Calculated properties

1. C6H2Cl2O4 (P21/c), -2% biaxial strain in the (001) plane: HSE06+D3 maximum first-shell bond length around carbon 1.502 angstrom, ε_⊥ (normal to the (001) plane) 2.672 %
2. perfluoronaphthalene (C₁₀F₈), ε_[010] = +2.4%, uniaxial: rVV10 maximum first-shell bond length around carbon 1.446 angstrom, average Poisson strain -1.058 %
3. Co2C (Pnnm): DFT (r2SCAN) maximum first-shell bond length around carbon 1.888 angstrom
4. Ti8C2N3 (C2/m), at 12 GPa: DFT (r2SCAN) maximum first-shell bond length around carbon 2.098 angstrom, change in cell volume -5.409 %
5. C₇H₆N₄S (P1̄, No. 2), at a pressure of 1 GPa: r²SCAN+D3(BJ) maximum first-shell bond length around carbon 1.481 angstrom, change in cell volume -6.821 %
6. C₈H₁₂N₄ (P1̄, No. 2), ε_[001] = +2.4%, uniaxial: HSE06+D3 maximum first-shell bond length around carbon 1.528 angstrom
7. C₅H₄O₃ (P2₁/c, No. 14), at a pressure of 8 GPa: HSE06+D3 maximum first-shell bond length around carbon 1.435 angstrom, change in cell volume -23.23 %
8. HfTi3CN2 (P1), -2.4% uniaxial strain along [100]: DFT (r2SCAN) maximum first-shell bond length around carbon 2.218 angstrom, average Poisson strain 0.601 %